We ran HISS on the (110) facet of tetragonal VMo4Ir5 (P4/mmm, No. 123) (7.7 Å thick film) (remark: doubtful: it includes the strain energy of another functional's geometry) and found that its surface energy γ is 3.72 J m-2.
When the (010) surface of HfO2 (Pmn21) (10.2 Å film) is calculated with LDA (remark: doubtful: it includes the strain energy of another functional's geometry), the surface energy γ is 1.38 J m-2.
When the (001) facet of cubic Mo3Al2C (P4132, No. 213) (5.1 Å thick film) is calculated with PBEsol, the surface energy γ is 2.77 J m-2.
We ran r2SCAN on the (110) facet of tetragonal HfZr2C3 (I4/mmm, No. 139) (9.3 Å thick film) and found that its surface energy γ is 1.78 J m-2.
We ran PBEsol on the (001) surface of Hf2NbC3 (I4/mmm) (13.6 Å film) and found that its surface energy γ is 1.91 J m-2.
We ran MACE-MPA-0 (machine-learned potential) on the (110) facet of cubic Rb2LaOsO6 (Fm-3m, No. 225) (6.0 Å thick film) and found that its surface energy γ is 0.66 J m-2.
When the (100) facet of tetragonal K2PtH4 (P42/mnm, No. 136) (13.9 Å thick film) is calculated with PBEsol, the surface energy γ is 0.23 J m-2.
We ran MACE-MPA-0 (machine-learned potential) on the (100) facet of monoclinic Sc5AsSe5 (C2/m, No. 12) (17.1 Å thick film) and found that its surface energy γ is 1.06 J m-2.
When the (001) surface of Cd2CuP2O8 (P-1) (6.5 Å film) is calculated with HSE06, the surface energy γ is 0.33 J m-2.
We ran r2SCAN on the (100) facet of tetragonal MoCo2Ni (I-4m2, No. 119) (3.5 Å thick film) and found that its surface energy γ is 2.77 J m-2.
We ran r2SCAN+SOC on the (010) facet of monoclinic TaSiC2 (Cm, No. 8) (8.1 Å thick film) (remark: doubtful: it includes the strain energy of another functional's geometry) and found that its surface energy γ is 2.05 J m-2.
When the (100) surface of Cs2SrSn2S4 (C2/m) (7.9 Å film) is calculated with PBEsol, the surface energy γ is 0.17 J m-2.
When the (010) facet of orthorhombic Ag2CuAl4 (Imm2, No. 44) (9.6 Å thick film) is calculated with r2SCAN+D3(BJ), the surface energy γ is 1.41 J m-2.
We ran PBEsol on the (001) facet of monoclinic Co2SnGe (P21/c, No. 14) (5.4 Å thick film) and found that its surface energy γ is 1.58 J m-2.
When the (110) surface of TiNbPdZn (P4mm) (4.0 Å film) is calculated with HSE06 (remark: doubtful: it includes the strain energy of another functional's geometry), the surface energy γ is 1.79 J m-2.
When the (010) surface of CsThS2F (P21/m) (8.4 Å film) is calculated with HSE06, the surface energy γ is 0.59 J m-2.